DFT results

hybrid DFT (HSE06) gives MgCd2Zn2O5 (space group R3m) (-2% biaxial strain in the (10-10) plane) a theoretical smallest direct gap of 1.766 eV, an energy relative to the unstrained cell of 6.014 meV/atom and a mean in-plane stress, positive in tension of -3.512 GPa.

PET-MAD-S 1.6+D3(BJ) (machine-learned potential) predicts that hexagonal LiNbO2 (space group P6_3/mmc) (under uniaxial strain of +1% in the [11-20] direction) has a mean lattice thermal conductivity at 300 K of 14.64 W/(m K), a lattice thermal conductivity across the c axis at 300 K of 19.70 W/(m K), a lattice thermal conductivity along the c axis at 300 K of 4.523 W/(m K) and a mean lattice thermal conductivity at 300 K with a single isotope of each element of 14.76 W/(m K).

MACE-MPA-0 (machine-learned potential) gives rhombohedral NiB4 (space group R-3m) (-1% (0001) biaxial strain) a volume of 7.3 Å³/atom.

hybrid DFT (HSE06) gives SrAg2P4 (space group I4/mmm) (remark: doubtful: it includes the strain energy of another functional's geometry) a formation energy of -0.23 eV/atom.

DFT (PBEsol) gives CoNi2Ag (space group R-3m) a net magnetic moment of 0.71 μB/atom.

PET-MAD-S 1.6 (machine-learned potential) gives trigonal TlZnInCl6 (space group P312) a shear modulus (Hill average) of 8.32 GPa, a Young's modulus (Hill average) of 22.14 GPa, an elastic constant C11 of 44.44 GPa, an elastic constant C12 of 21.09 GPa, an elastic constant C13 of 14.48 GPa and an elastic constant C33 of 22.33 GPa.

DFT (PBEsol) gives BaHfBi2O8 (space group C2/m) a formation energy of -1.75 eV/atom.

hybrid DFT (HSE06) gives hexagonal La2Pd2GeAs (space group P-6m2) (at p = 2 GPa) a density of states within about 0.2 eV of the Fermi level of 0.463 states/eV per atom.